compound	space group	case	functional	volume [Å3/atom]
Zr3Mo2N5	R-3m	external pressure of 6 GPa	DFT (PBEsol)	11